- SrCaBr2Cl2 (space group R3m): rev-vdW-DF2 (remark: doubtful: the cell and its end members may not have kept one structure) energy of mixing ΔE_mix (reference states: SrCaCl4 and SrCaBr4, both in space group R-3m) 17.04 meV per atom